compound; system; theory; remark; optical (vertical) transition level ε_opt(+2→+1) above the valence band edge of Si [eV]; reorganization energy in the final charge state, q = +2 → +1 [eV]; optical (vertical) transition level ε_opt(+1→+2) above the valence band edge of Si [eV]; reorganization energy in the final charge state, q = +1 → +2 [eV]; ΔQ = (Σ mi ΔR_i²)^½ between charge states +2 and +1 [amu^½ Å]
Si vacancy defect near the (001) Si/Si4O5N2 interface; 7.7 Å into Si from interface 1, 4-fold Si-coordinated site; HSE06; "one site in one model; one charge is only metastable; a nearby site is lower; a lower state of another sort isn't counted; this method missed its lab check"; -0.01; 0.17; -0.36; 0.18; 2.0